First-principles data

Crystal & Functional & Remark & E_form using CH₄, SiH₄, HBr and H₂ gases as references [eV] \\
\hline
W(110) with adsorbed SiBr₂CH₃ & rev-vdW-DF2 & this method missed its lab check; some starts fell apart, so it may be short-lived & -3.62 \\